Within r2SCAN+rVV10, an I atom (bonded to Si, and to Ir of the surface; one of 2 alike) of intact adsorbed SiH2I2 on bare Ir(111) slab (θ = 0.98 nm⁻²) (remark: at best metastable, as a reacted form is lower) is found to have a bond length I-Si of 2.48 Å, a bond length I-Ir (to the surface) of 2.72 Å and a height above the adsorbate-free surface's top heavy atom of 2.7 Å. Within transition-state theory on optB88-vdW//r2SCAN+rVV10, bis(ethylcyclopentadienyl)ruthenium adsorbed on a full inhibitor layer of aniline (bound by aniline → C6H6N* + ½ H2; 5.4 per nm²), less one molecule per cell, on Cu(111) (clean surface) (A = 1.48 nm² per cell) (remark: not checked against measurements; with estimated vibrations) is found to have a Arrhenius activation energy of molecular desorption (250 °C) of 0.78 eV, a log10 of the rate constant of molecular desorption in s⁻¹ (150 °C) of 8.9, a log10 of the rate constant of molecular desorption in s⁻¹ (250 °C) of 10.7 and a log10 of the rate constant of molecular desorption in s⁻¹ (350 °C) of 11.9.